{"compound": "NdIr2Si2", "space_group": "I4/mmm", "method": "r2SCAN meta-GGA", "DOS at the Fermi level (SOC included) [per eV per atom]": 0.40}
{"compound": "ZnZr2Hf", "space_group": "#123", "method": "r2SCAN meta-GGA", "K_0 [GPa]": 103}